First-principles data

2H-MoS2 (P63/mmc), F on S's site next to N on S's site, 2H polytype, at the measured lattice, charge 0, C3v symmetry, atom: the defect's F, with 3 Mo and 1 N as neighbours | r2SCAN | on-site IFC along the stiffest principal axis (rest of the lattice fixed): 11.7 eV/Å² | intermediate principal value of the onsite force-constant tensor Φii (all other atoms clamped): 3.14 eV/Å² | smallest eigenvalue of the on-site force-constant matrix with all other atoms held fixed: 3.07 eV/Å²
β-Ga2O3 (C2/m), C on O's site next to C on O's site, charge +1, at a 3-fold site of O, Ci symmetry, atom: the other of the defect's two C, with 1 C and 2 Ga as neighbours | r2SCAN | on-site IFC along the stiffest principal axis (rest of the lattice fixed): 61.9 eV/Å² | intermediate principal value of the onsite force-constant tensor Φii (all other atoms clamped): 15.7 eV/Å² | smallest eigenvalue of the on-site force-constant matrix with all other atoms held fixed: 7.20 eV/Å²